Q: What does r2SCAN+rVV10 give for C10H13AgO2S2 in #2?
A: The electron m* at 11° relative to the a axis is 3.4 m_0, the electron effective mass at 12° from [1−1−1] is 4.1 m_0 and the me* at 16° from the (010) plane normal is 25 m_0.

Q: What does r2SCAN give for dysprosium iridium germanide (DyIrGe2) in #71?
A: The partial DOS of Dy 5d states at EF per eV and Dy atom is 0.37, the partial DOS of Ir 5d states at EF per eV and Ir atom is 0.29, the partial DOS of Ge 4s states at EF per eV and Ge atom is 0.021 and the partial DOS of Ge 4p states at EF per eV and Ge atom is 0.18.

In experiments on K2BaCu(NO2)6 (Fmmm), the density is 2.871 g/cm³ (orthorhombic, single crystal, measured density).
Q: What does r2SCAN+U give for K2BaCu(NO2)6 in Fmmm?
A: The distance to the convex hull is 156 meV per atom and the calculated density is 2.90 g/cm^3.

Task: estimate the r2SCAN result for Cs2MnFe(CN)6 in Fm-3m.
Answer: number of electrons in occupied 5p states per Cs atom 6.0, barycentre of the filled part of the Cs 5p band referenced to the valence band edge Ev -8.64 eV, number of electrons in occupied 3d states per Mn atom 5.2, barycentre of the filled part of the Mn 3d band referenced to the valence band edge Ev -1.72 eV, number of electrons in occupied 3d states per Fe atom 6.8 and barycentre of the filled part of the Fe 3d band referenced to the valence band edge Ev -2.32 eV

Q: What does r2SCAN+SOC give for C5H12N2S in C2/c?
A: The magnitude of the valence-band spin splitting is 0.00 meV, the valence-band spin-splitting strength αv is 0.00 eV Å, the spin-orbit-induced spin splitting in the conduction band is 0.00 meV and the conduction-band spin-splitting constant α is 0.00 eV Å.

Task: estimate the r2SCAN result for hafnium titanium antimonide (Hf6TiSb2) in #189.
Answer: unscreened plasma energy of the conduction electrons 1.31 eV, minimum principal-axis bare plasma energy ħω_p,min 1.16 eV, lowest bulk plasmon energy 17.91 eV, absorptance averaged over the solar spectrum in the opaque limit 44 %, T_vis of a 10 nm film 20 % and spectral width of the hyperbolic regime 0.00 eV

Q: What does r2SCAN give for the Ti-V-Ga compound Ti4VGa3 in #140?
A: The elastic stiffness constant C11 is 254 GPa, the elastic stiffness constant C12 is 79.0 GPa, the elastic stiffness constant C13 is 63.1 GPa, the elastic stiffness constant C33 is 227 GPa, the elastic stiffness constant C44 is 61.2 GPa and the elastic stiffness constant C66 is 106 GPa.

Task: estimate the r2SCAN+rVV10 result for rubidium bismuth uranium selenide (Rb3BiU3Se8) in #166.
Answer: Bader partial charge averaged over Rb sites 0.80 e, Bader partial charge averaged over Bi sites 1.15 e, Bader partial charge averaged over U sites 1.89 e and Bader partial charge averaged over Se sites -1.15 e

Q: What does r2SCAN+rVV10 shifted to the HSE06 gap give for Sr2CdBiSb in Cmc21?
A: The index of refraction along a at a wavelength of 589 nm is 4.39, the nb(589 nm) is 4.13 and the refractive index n in the crystallographic c direction at λ = 589 nm is 3.94.

Task: estimate the r2SCAN+rVV10 result for thallium tantalum chloride (TlTaCl6) in #15.
Answer: number of electrons in occupied 6s states per Tl atom 2.0, barycentre of the filled part of the Tl 6s band referenced to the valence band edge Ev -2.55 eV, number of electrons in occupied 6p states per Tl atom 0.7, number of electrons in occupied 5d states per Ta atom 3.2, number of electrons in occupied 3p states per Cl atom 5.3 and barycentre of the filled part of the Cl 3p band referenced to the valence band edge Ev -1.58 eV

Task: estimate the HSE06 result for C14H36Cd2Cl8N6 in #2.
Answer: calculated direct band gap 5.11 eV and calculated band gap in the presence of spin-orbit coupling 4.98 eV

Q: What does r2SCAN give for GdCl2F in C2/c?
A: The enthalpy of formation is -3.21 eV atom⁻¹.